First-principles data

Crystal  System  Functional  Remark  Result
Hf(CH3)* → Hf* + CH3* step on a HfSi(210) surface (b < c < a) terminated by Si  -  rev-vdW-DF2  this method puts whole depositions too far uphill  ΔE_rxn (species adsorbed separately) 1.05 eV
amorphous indium-zinc oxide (2:1 In:Zn)  Zn atom (bonded to 4 O; 3.67 Å from the defect) at two interstitial H from a split H2 (charge 0; as one H on metal and a hydroxyl; the metals nearest to either H are Zn at 1.6 Å, Zn at 2.4 Å, In at 2.5 Å, Zn at 2.6 Å and In at 2.7 Å)  r2SCAN  such values missed their lab check; a learned potential made the glass; the sign means little, as η is near 1  ⁶⁷Zn quadrupolar coupling constant C_Q -19.9 MHz; asymmetry parameter of the nuclear quadrupole interaction 0.98
fragmentation of surface-bound Mo(NH3)P(PF3)3 into surface-bound Mo(NH3)P(PF3)2 and PF3 on the (001) face of beta-Mo2N terminated by molybdenum and nitrogen  -  harmonic transition-state theory on rev-vdW-DF2  this method missed its lab check on barriers  200 °C forward rate constant, log10(k/s⁻¹) 4.6; 300 °C forward rate constant, log10(k/s⁻¹) 6.3; 400 °C forward rate constant, log10(k/s⁻¹) 7.5; log₁₀(k_−1/s⁻¹), reverse step, per site with θ = 1 for each reacting adsorbate, T = 300 °C -3.5
OH⁻-mediated Si–P bond cleavage in Si(OH)3–PH2 in water, a cluster model of phosphorus-doped silicon  3 further explicit waters, etchant at 1 mol/L, associative path  ωB97M-V/SMD//B3LYP-D4  this method missed its lab check; in ωB97M-V/SMD it lies below a neighboring minimum, so is no barrier from that side  relative free energy of TS2 at 25 °C (Si-P cleavage, separated reactants taken as zero) 5.2 kJ mol⁻¹